First-principles data

Within HSE06 on r2SCAN+rVV10 geometries, Ba-doped polar orthorhombic Hf0.75Zr0.25O2 (Pca2₁) with Ba on 3.12% of cation sites and charge-compensating vacancies on 1.56% of O sites (stress-free cell, one SQS of composition Hf23Zr8BaO63, uniform +P to -P reversal, polar ↔ spacer layers) (remark: not checked against measurements; may be too low, as this method's own top may lie elsewhere; another path to the same state is lower) is found to have a polarization reversal barrier of 54.3 meV per formula unit.
wurtzite GaN with 12.5% Mg and 4.17% Mo on the cation sublattice (zero stress, single Ga40Mg6Mo2N48 SQS, lowest-energy unconstrained switching path found, 48 f.u. reversed) was studied in DFT (PBEsol) (remark: not checked against measurements), where its polarization reversal barrier equals 94.9 meV per formula unit.
Be-doped polar orthorhombic ZrO2 (Pca2₁) with Be on 3.12% of cation sites and charge-compensating vacancies on 1.56% of O sites ((111) epitaxial film, biaxial strain of 0%, alloy modelled by one Zr31BeO63 SQS, spatially uniform switching where the spacer layers turn polar and the polar layers turn into spacers) was studied in r2SCAN+rVV10 (remark: not checked against measurements), where its polarization reversal barrier equals 26.0 meV per formula unit, its relative energy of the reversed state (initial state = 0, dopants not redistributed) equals -5.1 meV per formula unit, its half the switched polarization along c equals 46.8 μC cm⁻² and its spontaneous polarization along the film normal equals 27.4 μC cm⁻².
Within DFT (PBEsol), w-Al0.75Sc0.25N with 6.25% O on the anion sublattice and 2.08% compensating vacancies on the cation sublattice ((0001) layer, -1% biaxial strain, one quasi-random Al35Sc12N45O3 structure, lowest polarization-inversion path found with no constraint on the path, 48 formula units) (remark: not checked against measurements) is found to have a polarization reversal barrier of 70.2 meV per formula unit.
cadmium-doped wurtzite ZnS (16.7% of cation sites) (no applied stress, one quasirandom Zn40Cd8S48 supercell, single-domain homogeneous reversal by way of the h-BN-type structure) was studied in HSE06 on r2SCAN+rVV10 geometries (remark: not checked against measurements), where its polarization reversal barrier equals 312.4 meV per formula unit.
wurtzite AlN with 16.7% Mg and 16.7% Si on the cation sublattice (-3% biaxially strained (0001) film, disorder represented by a single Al32Mg8Si8N48 SQS, concerted polarization flip through the flat-layered hexagonal structure) was studied in DFT (PBEsol) (remark: not checked against measurements), where its polarization reversal barrier equals 615.0 meV per formula unit, its relative energy of the reversed state (initial state = 0, dopants not redistributed) equals 0.5 meV per formula unit and its half the switched polarization along c equals 148.5 μC cm⁻².
Pca2₁ ZrO2 with Sc on 6.25% and Mo on 3.12% of the cation sites (zero stress, single Zr29Sc2MoO64 SQS, lowest-energy unconstrained switching path found, 32 f.u. reversed) was studied in DFT (PBEsol) (remark: not checked against measurements), where its polarization reversal barrier equals 30.3 meV per formula unit.
Within DFT (LDA), polar orthorhombic (Pca21) Hf0.75Zr0.25O2 with Ga on 6.25% of the cation sites and compensating vacancies on 1.56% of the O sites (stress-free, one quasi-random Hf23Zr7Ga2O63 cell, uniform polarization reversal through the tetragonal structure) (remark: not checked against measurements; the tetragonal structure is distorted) is found to have a polarization reversal barrier of 51.2 meV per formula unit, a relative energy of the reversed state (initial state = 0, dopants not redistributed) of 35.6 meV per formula unit and a half the switched polarization along c of 48.8 μC cm⁻².